{"formula": "Fe5AlB4", "sg": "Pmmm", "case": "(010) facet", "xc": "RPBE", "adsorption energy of atomic oxygen at the GGA-RPBE level [eV]": -1.27}
{"formula": "V3Ni10Al", "sg": "C2/m", "case": "(001) facet", "xc": "RPBE", "adsorption energy of atomic oxygen at the GGA-RPBE level [eV]": -0.11, "CO adsorption energy (RPBE) [eV]": -1.33, "ΔE_O* − ΔE_CO* from RPBE [eV]": 1.21}
{"formula": "TiPd4Zn3", "sg": "P2_1/m", "case": "(001) facet, slab: large", "xc": "RPBE", "adsorption energy of atomic oxygen at the GGA-RPBE level [eV]": 0.98, "CO adsorption energy (RPBE) [eV]": -0.64, "ΔE_O* − ΔE_CO* from RPBE [eV]": 1.62}
{"formula": "Ti4Cd3ZnB7", "sg": "P-3m1", "case": "(0001) surface", "xc": "RPBE", "adsorption energy of atomic oxygen at the GGA-RPBE level [eV]": 1.32}
{"formula": "Er2Pt9Ga3", "sg": "I4/mmm", "case": "(001) facet", "xc": "RPBE", "adsorption energy of atomic oxygen at the GGA-RPBE level [eV]": 1.54, "CO adsorption energy (RPBE) [eV]": -0.12, "ΔE_O* − ΔE_CO* from RPBE [eV]": 1.65}
{"formula": "FeNiB", "sg": "C2", "case": "(001) facet", "xc": "RPBE", "adsorption energy of atomic oxygen at the GGA-RPBE level [eV]": -0.65}
{"formula": "NaLiRh5CuAu4In20", "sg": "Cm", "case": "(100) facet", "xc": "RPBE", "adsorption energy of atomic oxygen at the GGA-RPBE level [eV]": 0.13, "CO adsorption energy (RPBE) [eV]": -1.41, "ΔE_O* − ΔE_CO* from RPBE [eV]": 1.54}
{"formula": "Mg4CoIr6P6", "sg": "Im-3m", "case": "(111) surface", "xc": "RPBE", "adsorption energy of atomic oxygen at the GGA-RPBE level [eV]": 0.15, "CO adsorption energy (RPBE) [eV]": -1.52, "ΔE_O* − ΔE_CO* from RPBE [eV]": 1.67}
{"formula": "Co4NiPt", "sg": "C2", "case": "(001) facet, slab: large", "xc": "RPBE", "adsorption energy of atomic oxygen at the GGA-RPBE level [eV]": 0.98}
{"formula": "KRh3O6", "sg": "P-6m2", "case": "(0001) facet, slab: large", "xc": "RPBE", "remark": "relaxed again to a volume 8% larger than its try's", "adsorption energy of atomic oxygen at the GGA-RPBE level [eV]": 3.36, "OOH adsorption energy (RPBE) [eV]": 4.53, "ΔE_O* − ΔE_OOH* from RPBE [eV]": -1.17}
{"formula": "Pt2AuSn2Te2", "sg": "P-3m1", "case": "(0001) facet", "xc": "RPBE", "adsorption energy of atomic oxygen at the GGA-RPBE level [eV]": 2.27, "OOH adsorption energy (RPBE) [eV]": 4.59, "ΔE_O* − ΔE_OOH* from RPBE [eV]": -2.31}
{"formula": "Sc2Ti6N7", "sg": "Fm-3m", "case": "(100) surface", "xc": "RPBE", "adsorption energy of atomic oxygen at the GGA-RPBE level [eV]": -2.16}
{"formula": "Pd6AuAl", "sg": "C2/m", "case": "(31-2) surface", "xc": "RPBE", "adsorption energy of atomic oxygen at the GGA-RPBE level [eV]": 0.78, "CO adsorption energy (RPBE) [eV]": -1.49, "ΔE_O* − ΔE_CO* from RPBE [eV]": 2.28}
{"formula": "Mg4FeRh6P6", "sg": "Im-3m", "case": "(111) facet", "xc": "RPBE", "adsorption energy of atomic oxygen at the GGA-RPBE level [eV]": 0.13, "CO adsorption energy (RPBE) [eV]": -1.65, "ΔE_O* − ΔE_CO* from RPBE [eV]": 1.78}
{"formula": "LaCu6Ti8O24", "sg": "Pm-3", "case": "(100) facet, slab: large", "xc": "RPBE", "adsorption energy of atomic oxygen at the GGA-RPBE level [eV]": 2.85, "OOH adsorption energy (RPBE) [eV]": 4.27, "ΔE_O* − ΔE_OOH* from RPBE [eV]": -1.42}
{"formula": "NiPd2Te2", "sg": "C2", "case": "(001) facet", "xc": "RPBE", "adsorption energy of atomic oxygen at the GGA-RPBE level [eV]": 2.08, "OOH adsorption energy (RPBE) [eV]": 4.36, "ΔE_O* − ΔE_OOH* from RPBE [eV]": -2.28}
{"formula": "Mn2Co2GeSi", "sg": "P1", "case": "(101) facet", "xc": "RPBE", "adsorption energy of atomic oxygen at the GGA-RPBE level [eV]": -0.45, "adsorption energy of atomic carbon at the GGA-RPBE level [eV]": 1.64, "ΔE_C* − ΔE_O* (RPBE) [eV]": 2.08}
{"formula": "chalcopyrite MgSnSb2", "case": "(110) facet", "xc": "RPBE", "adsorption energy of atomic oxygen at the GGA-RPBE level [eV]": -0.21, "CO adsorption energy (RPBE) [eV]": -0.25, "ΔE_O* − ΔE_CO* from RPBE [eV]": 0.04}
{"formula": "Mn2Co3Pt7", "sg": "P-3m1", "case": "(0001) facet, slab: large", "xc": "RPBE", "adsorption energy of atomic oxygen at the GGA-RPBE level [eV]": 1.73}
{"formula": "rock salt ScSb", "case": "(100) facet", "xc": "RPBE", "adsorption energy of atomic oxygen at the GGA-RPBE level [eV]": -0.45}
{"formula": "Ni2IrPt2AgAu", "sg": "Cmmm", "case": "(010) surface, slab: large", "xc": "RPBE", "adsorption energy of atomic oxygen at the GGA-RPBE level [eV]": 2.54, "OOH adsorption energy (RPBE) [eV]": 4.34, "ΔE_O* − ΔE_OOH* from RPBE [eV]": -1.80}
{"formula": "Chevrel-phase Mo3Se4", "case": "(10-11) facet", "xc": "RPBE", "adsorption energy of atomic oxygen at the GGA-RPBE level [eV]": 0.46, "adsorption energy of atomic carbon at the GGA-RPBE level [eV]": 3.72, "ΔE_C* − ΔE_O* (RPBE) [eV]": 3.26}
{"formula": "Mn6Fe2NbN9", "sg": "C2/m", "case": "(101) facet", "xc": "RPBE", "adsorption energy of atomic oxygen at the GGA-RPBE level [eV]": 1.45, "CO adsorption energy (RPBE) [eV]": -0.44, "ΔE_O* − ΔE_CO* from RPBE [eV]": 1.89}
{"formula": "Pt2ZnAl", "sg": "P2_1", "case": "(100) facet", "xc": "RPBE", "adsorption energy of atomic oxygen at the GGA-RPBE level [eV]": 0.58, "CO adsorption energy (RPBE) [eV]": -1.08, "ΔE_O* − ΔE_CO* from RPBE [eV]": 1.66}
{"formula": "Nb2Al2GeSi", "sg": "Pmma", "case": "(001) facet, slab: large", "xc": "RPBE", "adsorption energy of atomic oxygen at the GGA-RPBE level [eV]": 0.20}
{"formula": "Co3Ni2Pt", "sg": "C2/m", "case": "(001) facet, slab: large", "xc": "RPBE", "adsorption energy of atomic oxygen at the GGA-RPBE level [eV]": 1.23}
{"formula": "SrPtHg3Te", "sg": "Cmcm", "case": "(010) facet, slab: large", "xc": "RPBE", "adsorption energy of atomic oxygen at the GGA-RPBE level [eV]": 1.18, "OOH adsorption energy (RPBE) [eV]": 3.94, "ΔE_O* − ΔE_OOH* from RPBE [eV]": -2.76}
{"formula": "LaCu3", "sg": "Cmcm", "case": "(010) facet", "xc": "RPBE", "remark": "relaxed again to a volume 9% larger than its try's", "adsorption energy of atomic oxygen at the GGA-RPBE level [eV]": -2.71}
{"formula": "CrP2", "sg": "C2/m", "case": "(20-1) facet", "xc": "RPBE", "adsorption energy of atomic oxygen at the GGA-RPBE level [eV]": 0.63, "adsorption energy of atomic carbon at the GGA-RPBE level [eV]": 2.74, "ΔE_C* − ΔE_O* (RPBE) [eV]": 2.11}
{"formula": "michenerite (BiPdTe)", "case": "(100) facet", "xc": "RPBE", "adsorption energy of atomic oxygen at the GGA-RPBE level [eV]": 1.32, "OH adsorption energy (RPBE) [eV]": 0.60, "ΔE_O* − ΔE_OH* from RPBE [eV]": 0.72}
{"formula": "CoNi3", "sg": "I4/mmm", "case": "(112) facet", "xc": "RPBE", "adsorption energy of atomic oxygen at the GGA-RPBE level [eV]": 0.22}
{"formula": "Bi5NiPd10Te7", "sg": "Cm", "case": "(11-1) surface", "xc": "RPBE", "adsorption energy of atomic oxygen at the GGA-RPBE level [eV]": 1.67, "OH adsorption energy (RPBE) [eV]": 0.63, "ΔE_O* − ΔE_OH* from RPBE [eV]": 1.04}